First-principles data

amorphous SiO2 with a methylated surface, used as a model of SiOCH, having 2.8 Si-CH3 and 1.4 OH per square nanometer, reaction [C4H9O3P]H* + MoO2Cl2 → [C4H9O3P]MoO2Cl* + HCl at a full inhibitor layer of butylphosphonic acid (bound by BuPO3H2 + OH* → PC4H10O3* + H2O; 0.7 per nm²), 1.45 nm² surface unit cell / optB88-vdW//r²SCAN+rVV10 (remark: not checked against measurements; from a constrained structure, not a true saddle; one patch of a glass that a learned potential made; the constraint may raise the top; the slab may have a lower form) / transition-state energy relative to the separated reactants: -0.46 eV / barrier height measured from the adsorbed state: 0.52 eV
amorphous Si3N4 with surface densities of 4.3 NH2 and 4.3 NH per nm², reaction [C5H9O2]* + Hf(NMe2)4 → NMe2* + [C5H9O2]Hf(NMe2)3 (Hf(NMe2)4 = tetrakis(dimethylamido)hafnium) at a full inhibitor layer of pivalic acid (bound by tBuCOOH + NH2* → C5H9O2* + NH3; 3.4 per nm²), 1.16 nm² surface unit cell / r²SCAN+rVV10 (remark: not checked against measurements; from a constrained structure, not a true saddle; its edge-sharing tetrahedra may be unusually reactive; one patch of a glass that a learned potential made; other bonds change too; the slab has a lower form) / transition-state energy relative to the separated reactants: 5.06 eV / barrier height measured from the adsorbed state: 5.71 eV
amorphous Al2O3 surface bearing 7.2 OH groups per nm², reaction GeH4 → GeH3* + H* (with the H going to the surface's O), 1.11 nm² surface unit cell / rev-vdW-DF2//r²SCAN+rVV10 (remark: r2SCAN+rVV10 missed its lab check on barriers; one patch of a glass that a learned potential made; the slab has a lower form) / transition-state energy relative to the separated reactants: 1.11 eV
clean Ru(0001) surface, reaction Hf(NEtMe)4 → Hf(NEtMe)3* + NEtMe* (Hf(NEtMe)4 = tetrakis(ethylmethylamido)hafnium) at a full inhibitor layer of aniline (bound by aniline → C6H6N* + ½ H2; 1.9 per nm²), 1.57 nm² surface unit cell / rev-vdW-DF2//r²SCAN+rVV10 (remark: not checked against measurements) / transition-state energy relative to the separated reactants: 0.77 eV / barrier height measured from the adsorbed state: 1.78 eV / inhibitor-induced shift in transition-state energy (inhibited minus uninhibited surface, each at its best site): 3.09 eV / E(adsorbed products) − E(separated reactants): -0.77 eV